TASK gives C9H6CrO3 (benchrotrene) in P2_1/m, #11 (at 1 GPa) (remark: doubtful) a mean electron effective mass of 3.20 m_e.

PET-OMat-S+D3(BJ) (machine-learned potential) predicts that ZrGeSeTe3 in Cmc2_1, #36 has a bulk modulus of 33 GPa.

MACE-MPA-0 (machine-learned potential) predicts that TiMoN2 in P-3m1, #164 has a shear modulus (Hill average) of 164.7 GPa, a Young's modulus (Hill average) of 428.8 GPa, an elastic constant C11 of 578.7 GPa, an elastic constant C12 of 233.1 GPa, an elastic constant C13 of 230.6 GPa and an elastic constant C33 of 709.5 GPa.

DFT (LDA) gives Cd3GeS3Te in Amm2, #38 (-1.5% biaxial strain in the (001) plane) a computed smallest direct gap of 1.271 eV.

WC predicts that K2SrZn2Se3S in P1, #1 (P1 order with 44% unlike pairs) (remark: doubtful: it includes the strain energy of another functional's geometry) has a formation energy of -1.2 eV/atom.

DFT-PBEsol predicts that HfMnCoPt in Pmmm, #47 (-1% biaxial strain in the (001) plane) has a computed band gap of 0.0 eV.

PBEsol+DMFT predicts that Ru4SiGe in Pmc21 has a computed band gap of 0.0 eV.

DFT-r2SCAN gives Y8C2BiSb3 in Amm2, #38 a lattice constant a of 6.786 Å, a lattice constant b of 6.787 Å, a lattice constant c of 15.78 Å, a density of 5.983 g/cm³ and a mean distance to the nearest neighbour of 2.640 Å.